| Formula | System | Method | Remark | O K-edge XANES onset energy at σ = 0.25 Mb [eV] | Center of mass of the O K-edge XAS spectrum between 528 and 548 eV [eV] | Oxygen K-edge absorption peak energy (1st of 4 peaks) [eV] | Absorption peak position E_peak at the O K edge (peak 2 of 4) [eV] | O K-edge XANES peak position (peak 3 of 4) [eV] | O K-edge XAS peak position (4th of 4 peaks) [eV] |
|---|---|---|---|---|---|---|---|---|---|
| a-InGaZnO4 | O atom (neighbours Ga at 1.93 Å (which has 5 O), Zn at 2.15 Å (4 O), In at 2.23 Å (6 O), In at 2.23 Å (4 O); 2.47 Å from the defect) at an O vacancy (charge +2; the missing O was bonded to 1 In, 1 Ga and 1 Zn; nearest metals Ga at 2.1 Å, Zn at 2.1 Å, In at 2.5 Å, Ga at 3.0 Å and Zn at 3.4 Å), 1 eV line broadening, absolute energy scale set by the measured peak of ZnO | r2SCAN with a full core hole | such values missed their lab check; a learned potential made the glass | 531.80 | 538.42 | 533.3 | 535.2 | 540.0 | 544.8 |